Calculated properties

Compound	Space group	Case	Theory	Remark	Result
β-MoGe2	I4/mmm	Fe substituting for Ge, 1 in 18	r²SCAN+rVV10	-	density of states within about 0.4 eV of the Fermi level 0.279 states/eV per atom; spin polarisation near the Fermi level 2.75 %; net spin moment of the cell 4.616 μB; largest spin moment on one atom 3.343 μB
InGa2Bi3	P2/m	-	r²SCAN-L	-	density of states within about 0.4 eV of the Fermi level 0.499 states/eV per atom
orthorhombic ZnP2O4H4	Pmma	-	HSE06+D3(BJ)	-	computed widest gap near the Fermi level 5.790 eV; computed gap between filled and empty levels 5.790 eV
2H-tungsten(IV) telluride	P6_3/mmc	Y at the W position, 1 out of 8	r²SCAN	doubtful	net spin moment of the cell 0.347 μB; largest spin moment on one atom 0.098 μB
cubic HfFePtAl	F-43m	-	PBEsol+DMFT	-	largest lasting moment of a d shell in the paramagnet 1.181 μB; largest instantaneous moment of a d shell 1.933 μB
rhombohedral Au2CuIn2Sn	R3m	neutral interstitial O atom, 24-atom cell, μi = μi(pure element)	SevenNet-0 (machine-learned potential)	-	formation energy -1.58 eV
monoclinic Pb3S2Se	P2_1/m	(010) slab, d_slab = 8.4 Å	HSE06	-	ionization potential 4.99 eV
tetragonal Ti8Sn	I4/mmm	neutral interstitial C atom, 27-atom supercell, Sn-rich conditions	BEEF-vdW	doubtful: it includes the strain energy of another functional's geometry	formation energy -1.68 eV
monoclinic ZnSnAsSb	Cc	(010) slab, d_slab = 4.3 Å	r²SCAN	-	computed smallest direct gap 1.172 eV
trigonal CaScCu2Ga2	P-3m1	neutral Cu-site vacancy, 36-atom supercell	r²SCAN	-	density of states within about 0.4 eV of the Fermi level 0.489 states/eV per atom
Heusler TiPd2Al	-	-	SevenNet-l3i5 (machine-learned potential)	-	formation energy -0.78 eV/atom
triclinic ordered Ru2Si0.75Ge2.25	P1	-	PET-MAD-S 1.6 (machine-learned potential)	-	elastic Debye temperature 424.4 K